LDA run on BiSbSeTe2, 2D sheet finished: VBM depth below vacuum = 5.4 eV
MS-B86bl run on RbNaPtF6 (P312), neutral fluorine vacancy defect (VF), 27-atom supercell, referenced to the pure elements (remark: doubtful: it includes the strain energy of another functional's geometry) finished: defect formation enthalpy ΔHf = 3.3 eV
PBEsol run on ordered Si0.5Ge0.5 (Fmmm), (110) face, hydrogen-terminated film, 12.7 Å thick finished: EA = 3.9 eV
r²SCAN run on TlTaF6 (R-3), neutral interstitial hydrogen (H_i), 32-atom host supercell finished: M_tot per cell = 1 Bohr magnetons, largest single-site spin moment (m_max) = 0.398 Bohr magnetons
HISS run on Sc5ZrRu6 (Immm), (001) face, t_film = 20.2 Å finished: workfunction = 4.0 eV
PET-MAD-S 1.6 (machine-learned potential) run on Y4AlZn5 (Amm2) finished: cell volume per atom = 22 Å^3/atom
r²SCAN run on MgGa2Se2Te2 (P1), neutral gallium vacancy defect (VGa) (site 1 of 2), 35-atom host supercell finished: M_tot per cell = 1 Bohr magnetons, largest single-site spin moment (m_max) = 0.317 Bohr magnetons
PBEsol run on NbRu3Ge2 (P4/mmm), (101) face, t_film = 11.4 Å finished: surface energy per unit area = 2.3 J m-2
r²SCAN run on bismuth orthogermanate (I-43d), palladium at the germanium position (PdGe), 1/6 substitution finished: energy of substitution = 6.7 eV
mTASK run on γ-palladous chloride, 2D sheet, 4L finished: calculated band-gap energy = 1.2 eV
PBEsol run on CsK2ScP2O8 (P-3m1), strontium at the potassium position (SrK), 1/4 substitution finished: largest single-site spin moment (m_max) = 0.375 Bohr magnetons
r²SCAN run on Ca2PN3 (Cmce), (001) surface, 16.8 Å film finished: VBM depth below vacuum = 4.2 eV
HSE06 run on InGa3P3Sb (Pm) finished: cell volume per atom = 24 Å^3/atom
r²SCAN run on Sr2Au3Ag (Cm), neutral Au vacancy (site 3 of 3), 24-atom cell finished: mean radial shift ⟨Δr⟩ of the defect's first neighbours (negative if inward) = -0.006 Å, greatest distance moved by any host atom = 0.089 Å
HSE06 run on CaPt3P (I4mm), (100) face, t_film = 6.0 Å finished: calculated band-gap energy = 0.0 eV [experimental value: bulk CaPt3P (antiperovskite-based tetragonal, P4/nmm): band gap = 0 eV (a metal, no gap)]
PET-OMat-S (machine-learned potential) run on Al5Sb3Se3 (Pmm2) finished: heat of formation = -0.4 eV/atom
r²SCAN run on In4Ga3P6As (Cm), neutral gallium-on-indium antisite (GaIn) (site 4 of 4), 42-atom supercell, referenced to the pure elements finished: defect formation enthalpy ΔHf = -0.3 eV
optB88-vdW run on Sr2SnGe2 (P4/mbm), neutral strontium self-interstitial (Sr_i), 30-atom supercell, referenced to the pure elements (remark: doubtful: it includes the strain energy of another functional's geometry) finished: defect formation enthalpy ΔHf = 2.1 eV
r²SCAN run on BaSrSi (F-43m), (110) face, t_film = 8.2 Å finished: mean NN distance = 3.280 Å, vertical distance between the film's topmost and bottommost nuclei = 5.765 Å, shortest interatomic contact = 3.175 Å
OFR2 run on Zr2AuAl2 (C2/m), Ga substituting for Au, 1 in 6 finished: density of states within about 0.4 eV of the Fermi energy = 0.600 states/eV per atom
HSE06 run on ordered Cd0.8Zn0.2S, (010)-oriented slab, roughly 10 Å in thickness, corresponding to a {110} face of the cubic parent finished: calculated band-gap energy = 2.7 eV
LDA run on C40 niobium disilicide (P6_422), (11-20) face, t_film = 6.4 Å finished: workfunction = 4.3 eV [experimental value: NbSi2 (P6222): work function = 4.2 eV]
r²SCAN run on MgV2Cl6 (C2/m), neutral chlorine vacancy defect (Va_Cl) (next to 2 Mg and 1 V), 27-atom host supercell (remark: not the ground state) finished: M_tot per cell = 19 Bohr magnetons, largest single-site spin moment (m_max) = 2.826 Bohr magnetons
PET-OMAD-S (machine-learned potential) run on Ru2InPb3 (Fmmm) (remark: doubtful: the cell and its end members may not have kept one structure) finished: mixing energy relative to RuIn2 and RuPb2 in the P4/mmm structure = 24.30 meV/atom